With r2SCAN+rVV10, we obtain for C12H16Cl2CuN8 in No. 15 a mean atoms-in-molecules (AIM) basin volume for Cu of 10.4 Å3, a mean atoms-in-molecules (AIM) basin volume for C of 11.0 Å3, a mean atoms-in-molecules (AIM) basin volume for N of 12.1 Å3, a mean atoms-in-molecules (AIM) basin volume for H of 5.1 Å3 and a mean atoms-in-molecules (AIM) basin volume for Cl of 33.9 Å3. Calculations on Ba7Al13 in P-3m1 with r2SCAN yield a mean atoms-in-molecules (AIM) basin volume for Ba of 28.1 Å3 and a mean atoms-in-molecules (AIM) basin volume for Al of 26.9 Å3. Calculations on AcRePO in No. 129 with r2SCAN yield a mean atoms-in-molecules (AIM) basin volume for Ac of 22.2 Å3, a mean atoms-in-molecules (AIM) basin volume for Re of 18.4 Å3, a mean atoms-in-molecules (AIM) basin volume for P of 21.1 Å3 and a mean atoms-in-molecules (AIM) basin volume for O of 13.6 Å3. With r2SCAN, we obtain for BaYCuO3 in No. 63 a mean atoms-in-molecules (AIM) basin volume for Ba of 26.0 Å3, a mean atoms-in-molecules (AIM) basin volume for Y of 12.8 Å3, a mean atoms-in-molecules (AIM) basin volume for Cu of 15.7 Å3 and a mean atoms-in-molecules (AIM) basin volume for O of 15.9 Å3. Calculations on Mg2Co in No. 70 with r2SCAN yield a mean atoms-in-molecules (AIM) basin volume for Mg of 7.9 Å3 and a mean atoms-in-molecules (AIM) basin volume for Co of 35.5 Å3. Calculations on La3YGa4 in No. 123 with r2SCAN yield a mean atoms-in-molecules (AIM) basin volume for La of 24.7 Å3, a mean atoms-in-molecules (AIM) basin volume for Y of 17.3 Å3 and a mean atoms-in-molecules (AIM) basin volume for Ga of 28.6 Å3. With r2SCAN+rVV10, we obtain for C13H15ClINO2 in No. 2 a mean atoms-in-molecules (AIM) basin volume for C of 10.7 Å3, a mean atoms-in-molecules (AIM) basin volume for H of 4.9 Å3, a mean atoms-in-molecules (AIM) basin volume for O of 20.4 Å3, a mean atoms-in-molecules (AIM) basin volume for N of 13.6 Å3, a mean atoms-in-molecules (AIM) basin volume for I of 42.3 Å3 and a mean atoms-in-molecules (AIM) basin volume for Cl of 34.4 Å3. With r2SCAN, we obtain for GdCoGa2 in No. 65 a mean atoms-in-molecules (AIM) basin volume for Gd of 18.2 Å3, a mean atoms-in-molecules (AIM) basin volume for Co of 15.8 Å3 and a mean atoms-in-molecules (AIM) basin volume for Ga of 19.5 Å3.